Calculated properties

| formula | symmetry | case | theory | remark | result |
|---|---|---|---|---|---|
| Ga–As bond-breaking step in the wet etching of GaAs (modeled by the Ga(OH)2(H2O)-AsH2 cluster) by CH3COOH(aq) | - | 3 further explicit waters, etchant at 1 mol/L, a path on which the metal first binds the new group | ωB97M-V/SMD//B3LYP-D4 | this method missed its lab check; the metal has fewer neighbors than in many solids, so may react far more easily than its film; the metal may hold too few waters; ωB97M-V's barriers on metals are below measured ones | effective activation Gibbs energy at 25 °C (maximum rise above the lowest preceding minimum, reactants included) 77.5 kJ/mol; base-10 logarithm of the per-bond Eyring rate in s⁻¹ at 25 °C and an etchant concentration of 1 mol L⁻¹ -0.8 |
| transition state 1 in the aqueous-phase Ti–O scission of the TiO2 model cluster Ti(OH)F2-OTi(OH)3 by H3PO4 | - | 3 further explicit waters, etchant at 1 mol/L, a path on which the metal first binds the new group; at this point: Ti-O forms | B3LYP-D4/C-PCM | - | r(Ti–O_leaving) 1.853 Å; imaginary frequency magnitude 79 cm^-1; r(Ti–O, forming) 2.754 Å; ∠(incoming group···central atom–leaving group) 76 degrees |
| Si0.5Ge0.5(100)-2×1 with one Cl saturating the dangling bond of each dimer atom | - | etch step (*Si)2(*SiCl)GeCl + H(g) → (*Si)(*SiCl)GeHCl + *Si• (H• breaking the Ge-Si back bond, from the Ge side), at a site with one Ge that starts bonded to Cl at 2.16, Si at 2.40, Si at 2.41 and Si at 2.46 Å, whose 2.41 Å bond breaks, 1.22 nm² cell | r²SCAN+rVV10 | its k-points omit Γ, so the gap may be too wide; one random arrangement of the alloy | vacuum-aligned HOMO level of the starting slab -6.30 eV; vacuum-referenced lowest unoccupied eigenvalue of the slab prior to the step -4.82 eV |
| the aqueous cleavage of the Si-N bond of SiF2-NH in the ring SiF2NH(SiH2NH)3 (a cluster model of silicon nitride) by HF | - | 3 further explicit waters, etchant at 1 mol/L, an alternative to the lowest path found, associative path | r²SCAN-D4/SMD//B3LYP-D4 | this method missed its lab check; ωB97M-V's Si-N barriers are far below those from measured etch rates | effective activation Gibbs energy at 25 °C (maximum rise above the lowest preceding minimum, reactants included) 30.8 kJ/mol |
| the gas-phase abstraction Ta(CH3O)5 + H → Ta(CH3O)4(HCHO) + H2 | - | - | ωB97M-V//ωB97X-D3(BJ) | - | Eckart tunnelling factor κ at 100 °C for the highest TS 3.1; Eckart tunnelling factor κ at 200 °C for the highest TS 2; Eckart tunnelling factor κ at 300 °C for the highest TS 1.6; Eckart tunnelling factor κ at 400 °C for the highest TS 1.4 |
| bare Pnma-NiSi(010) (shortest cell edge along b) | - | surface Ni atom (bonded to 4 Si, and to F of the adsorbate; 0.1 Å above the adsorbate-free surface's top heavy atom) beside intact adsorbed SF4, coverage 0.89 per nm² | r²SCAN ΔSCF on r²SCAN+rVV10 geometries | its lab check passed, but had no case like this; the thin slab distorts; the surface is metastable, as it has a lower form; its calibration, in a metal, may not carry over; at best metastable, as a reacted form is lower | Ni 2p3/2 core-level binding energy relative to E_F (calibrated against one experimental peak) 852.81 eV |
| aqueous H3PO4 plus H3O⁺ cleavage of the Si-O bond at Si(OH)2-O in the strained SiO2 ring model Si(OH)2O(SiH2O) | - | 3 further explicit waters, etchant at 1 mol/L, its parts already together, associative path | ωB97M-V/C-PCM//B3LYP-D4 | this method missed its lab check; the change with temperature is unreliable | decadic logarithm of the Eyring–Polanyi rate per bond in s⁻¹ at 80 °C with the pre-formed etchant complex at 1 mol dm⁻³ 6.0; decadic logarithm of the Eyring–Polanyi rate per bond in s⁻¹ at 160 °C with the pre-formed etchant complex at 1 mol dm⁻³ 5.3 |
| cubic Cu | Fm-3m, no. 225 | self-supporting film (orientation (111), thickness 3.1 nm), 15 atomic layers, with 9 O atoms/nm² adsorbed in an ordered layer on the top face, 300 K, current along [1-21] | PBEsol on rescaled r²SCAN geometries | not checked against measurements; functionals differ widely on its moments | ballistic electrical conductance per unit width with a rigid -0.2 eV shift of the Fermi level 35.8 G₀/nm; ballistic electrical conductance per unit width with a rigid -0.1 eV shift of the Fermi level 36.0 G₀/nm; ballistic electrical conductance per unit width with a rigid +0.1 eV shift of the Fermi level 35.8 G₀/nm; ballistic electrical conductance per unit width with a rigid +0.2 eV shift of the Fermi level 35.3 G₀/nm |
| O vacancy near the interface of HfO2/SiO2 on Si(001) (model 2) | - | 3.1 Å into the amorphous HfO2 from interface 3, the second interface of SiO2 with HfO2, at a site bonded to 3 Hf | TASK | one site in one model; one charge is only metastable; a nearby site is lower; a lower state of another sort isn't counted; includes a wider rearrangement of the stack; not converged with the cell's size; a lower structure may be missing; the same calculation in HSE06 missed its lab check | ε(+2/+1) − E_VBM, Si 1.24 eV |
| bare θ-TaN(0001), ending in Ta | - | C atom (in CH2; bonded to 2 H, and to 3 Ta of the surface) of reacted SiMe3(NMe2) (split into C4H12NSi (on Ta), CH2 (on Ta) and H (on Ta)), coverage 1.12 per nm² | RPBE ΔSCF on r²SCAN+rVV10 geometries | its lab check passed, but had no case like this; the surface is metastable, as it has a lower form; other products may be lower | C 1s core-level binding energy relative to E_F (calibrated against one experimental peak) 283.36 eV |
| the aqueous cleavage of the In-O bond of In(OH)2(H2O)-OSi(OH)3 (a cluster model of a silicate of In) by HF2⁻ | - | 3 further explicit waters, etchant at 1 mol/L, a path on which the metal first binds the new group | PBE0-D3(BJ)/SMD//B3LYP-D4 | this method missed its lab check; includes the metal's uptake of water; the metal may hold too few waters; forms with a further bridge, which can be much lower, were left out | relative Gibbs energy of the pre-reactive complex (25 °C, separated reactants as zero) -41.2 kJ/mol; relative Gibbs energy of TS1 (In-F formation, 25 °C, separated reactants taken as zero) -13.4 kJ/mol; relative Gibbs energy of intermediate 1 (bond intact, new group other than H2O on the metal center, 25 °C, separated reactants = 0) -54.8 kJ/mol; ΔG(separated reactants → transition state 2) for forming the In–F bond at 25 °C -18.5 kJ/mol; Gibbs energy of the 2nd intermediate with respect to the infinitely separated reactants at 25 °C (bond retained, new group other than water coordinated to the metal) -55.1 kJ/mol; free energy of the third transition state (2 hydrogen transfers) relative to the isolated reactants at 25 °C -41.1 kJ/mol |
| antipolar o-Hf0.5Zr0.5O2 (001) film (Pbca, freestanding, 6 cation layers thick) | - | indexed on a 10.0 × 5.2 × 5.1 Å cell, Hf and Zr in alternate planes, bare, doped with 2 Gd for Hf and 1 O vacancy per 53 Å² cell, dopants in the outermost cation layer | r²SCAN+rVV10 | not checked against measurements; includes a lasting rearrangement of the host | average effective coordination number (ECN) of gadolinium atoms 5.15; average Gd bond length 2.271 Å; ⟨q_Bader⟩ of Gd 2.10 e; Gd–Gd nearest-neighbour separation 4.13 Å; minimum distance r_min from Gd to the O vacancy site 2.36 Å; bond-vector change averaged over bonds far from the dopants 0.02 Å |
| ZnF2(110) | - | ligand transfer F* + SiCl2(CH3)2 → Cl* + SiFCl(CH3)2, which hands Cl to a top Zn atom (originally bonded to 5 F), 1.65 nm² cell | rev-vdW-DF2//r²SCAN+rVV10 | r2SCAN+rVV10 missed its lab check on barriers; a more strongly bound state lies off this path | max_(i<j) (E_j − E_i) along the reaction path, including desorption 0.81 eV |
| the gas-phase dissociation Cr(CO)5(PF3)⁺ → Cr(CO)5⁺ + PF3 | - | - | ωB97M-V//ωB97X-D3(BJ) | not checked against measurements; far from the other functionals; the double hybrid and the other functionals disagree; a ground state's spin is unsure | ΔE_diss(0 K) 1.25 eV |
| near-interface In_Hf in an a-HfO2/a-In3GaZn2O8 stack | - | 2.1 Å into the amorphous HfO2 from interface 1, at a site bonded to 8 O | HISS | one site in one model; involves a charge at which the stack's own anions bond to each other; the same calculation in HSE06 missed its lab check | disproportionation energy U_eff for 2 D^q → D^(q+1) + D^(q−1), q = 0 -0.43 eV |
| pristine anatase TiO2(101) | - | C atom (in CH3; bonded to 3 H, and to Ti of the surface; one of 2 alike) of the adsorbed product of the step AlMe2* → AlMe* + Me* (earlier: AlMe3 monomer dissociates at its bond to Me), coverage 0.86 per nm² | r²SCAN ΔSCF on r²SCAN+rVV10 geometries | its lab check passed, but had no case like this; the product may have lower forms | C 1s binding energy (referenced to the vacuum level of the adsorbate-free surface, calibrated to one measured line) 287.94 eV |